First-principles data

Calculations on VBrCl<sub>2</sub> in P-1 with r2SCAN+U+rVV10 yield an average Bader volume of V of 9.4 Å^3, an average Bader volume of Br of 33.8 Å^3 and an average Bader volume of Cl of 29.2 Å^3.
Calculations on C<sub>16</sub>H<sub>16</sub>ClNO<sub>2</sub>S in P-1 with r2SCAN+rVV10 yield an average Bader volume of C of 10.6 Å^3, an average Bader volume of H of 6.3 Å^3, an average Bader volume of O of 18.0 Å^3, an average Bader volume of N of 13.8 Å^3, an average Bader volume of S of 6.9 Å^3 and an average Bader volume of Cl of 30.1 Å^3.
Calculations on Zr2NbC2 in C2/m with r2SCAN yield an average Bader volume of Zr of 13.5 Å^3, an average Bader volume of Nb of 19.2 Å^3 and an average Bader volume of C of 14.0 Å^3.
With r2SCAN, we obtain for Sr2NiAuAs2 in P-6m2 an average Bader volume of Sr of 19.0 Å^3, an average Bader volume of Ni of 19.7 Å^3, an average Bader volume of Au of 27.0 Å^3 and an average Bader volume of As of 27.8 Å^3.
With r2SCAN, we obtain for CaAsO<sub>3</sub> in P1 an average Bader volume of Ca of 12.5 Å^3, an average Bader volume of As of 11.5 Å^3 and an average Bader volume of O of 16.1 Å^3.
With r2SCAN, we obtain for AlRuCrTi in F-43m an average Bader volume of Ti of 9.8 Å^3, an average Bader volume of Cr of 13.8 Å^3, an average Bader volume of Ru of 24.9 Å^3 and an average Bader volume of Al of 8.3 Å^3.
Calculations on C<sub>10</sub>H<sub>8</sub>CoN<sub>14</sub> in C2/c with r2SCAN+rVV10 yield an average Bader volume of Co of 8.8 Å^3, an average Bader volume of C of 7.8 Å^3, an average Bader volume of N of 16.1 Å^3 and an average Bader volume of H of 4.6 Å^3.
With r2SCAN, we obtain for GaPtZr<sub>6</sub> in Pm-3 an average Bader volume of Zr of 18.1 Å^3, an average Bader volume of Pt of 29.8 Å^3 and an average Bader volume of Ga of 25.0 Å^3.